Simulation summary

r2SCAN predicts that the (110) surface of Al2SSe2 (Imm2) (10.8 Å film) has a theoretical minimum direct band gap of 2.799 eV.

r2SCAN predicts that In6GaN2As5 (R3m, #160) has a lattice parameter a of 4.045 Å and a cell length c of 70.28 Å.